First-principles data

| Formula | Space group | System | Theory | Remark | Result |
|---|---|---|---|---|---|
| RuCr<sub>2</sub>V<sub>3</sub>(110) | P4/mmm | 6.2 Å thick | PBEsol | - | surface energy per unit area 3.4 J m-2 |
| Al<sub>4</sub>CdP<sub>4</sub>Se | R3m | neutral missing P atom (v<sub>P</sub>) (site 2 of 4), 40-atom simulation cell, with respect to the elemental phases | WC | doubtful: it includes the strain energy of another functional's geometry | formation energy 4.0 eV |
| CuSbSnS<sub>4</sub> | Imma | neutral S interstitial (S<sub>i</sub>), 28-atom host supercell | HSE06 | - | D(E) averaged from about 0.4 eV below to about 0.4 eV above E<sub>F</sub> 0.052 states/eV per atom |
| Cr<sub>3</sub>C<sub>2</sub> | Cmcm | - | r2SCAN | - | lattice constant a 2.810 Å; unit-cell edge length b 9.174 Å; length of lattice vector c 6.840 Å |
| Sr3Mn2FeO9 | P3m1 | neutral Mn vacancy (site 1 of 2), 45-atom cell | r2SCAN | - | average outward displacement of the defect's nearest neighbors 0.159 Å; max. displacement of host atoms 0.181 Å |
| Al<sub>2</sub>CuAsSe<sub>2</sub>(100) | I-4m2 | 7.9 Å thick | PBEsol+D3(BJ) | doubtful: it includes the strain energy of another functional's geometry | surface energy per unit area 0.9 J m-2 |
| Ag<sub>3</sub>ScAs<sub>2</sub>O<sub>8</sub> | C2/m | - | MN15 | - | computed largest E<sub>g</sub> near the Fermi energy 4.593 eV; computed energy gap between occupied and unoccupied states 4.593 eV |
| SnZnSi<sub>2</sub>O<sub>7</sub> | C2/c | neutral Sn interstitial (Sn<sub>i</sub>), 44-atom host supercell | PBEsol+D3(BJ) | - | computed largest E<sub>g</sub> near the Fermi energy 1.504 eV; computed energy gap between occupied and unoccupied states 1.504 eV |
| Ga3PAs2 | C2 | (100) surface, 5.9 Å film | HSE06 | - | computed band gap 0.9 eV |
| La4PdAg3 | P4/mmm | (110) surface, 5.3 Å film | HSE06 | - | work function 2.7 eV |
| 3C-GaP | - | Se-on-Ga substitution (Se<sub>Ga</sub>), 6.25% Se-doped | PBEsol | - | total magnetization of the cell 1 Bohr magnetons; maximum local spin moment 0.238 Bohr magnetons |
| VMn<sub>2</sub>S<sub>4</sub>(001) | C2/m | 10.4 Å thick | vdW-DF-cx | - | total magnetic moment per atom 1.3 μB per atom |